Computed values

Crystal & Symmetry & Case & Method & Result \\
\hline
SmCe & P4/mmm & - & PBEsol & formation energy 0.16 eV/atom \\
VSnZrSe6 & P3m1 & - & rev-vdW-DF2 & magnetic moment 0.12 μB/atom \\
ordered Hf0.5Zr0.5S2 & P-3m1 & external pressure of 4 GPa & PBE0@PBE & calculated band gap 1.80 eV \\
MgRhP2 & R3m & - & SevenNet-l3i5 (machine-learned potential) & lowest optical phonon at the zone centre (negative if imaginary) 81.69 cm⁻¹ \\
MgAuP & Pnma & - & PBE & volume 17.9 Å³/atom \\
ordered PbZr0.5Ti0.5O3 & P4/mmm & external pressure of 3 GPa & PBEsol & calculated smallest direct gap 1.629 eV \\
LaLuSe3 & C2/m & - & PBEsol & volume 27.2 Å³/atom \\
Co2RhPt & P3m1 & on the lattice of Ru2RhPt & PBEsol & magnetic moment 1.11 μB/atom \\